crystal & symmetry & system & functional & result \\
\hline
SrAl2O4 & P21 & Cr on Al's site, site 2a at 0.22 0.32 0.71 & r²SCAN with HSE06 band edges & ε(−1/0) − E$_{v}$ 4.98 eV; E$_{c}$ − ε(−1/0) 0.97 eV \\
InAlTe$_{3}$ & No. 9 & point defect Si$_{Al}$ & r²SCAN+rVV10 with HSE06 band edges & ε(0/+1) − E$_{v}$ 1.17 eV; E$_{c}$ − ε(0/+1) 0.44 eV; ε(−1/0) − E$_{v}$ 1.24 eV; E$_{c}$ − ε(−1/0) 0.36 eV \\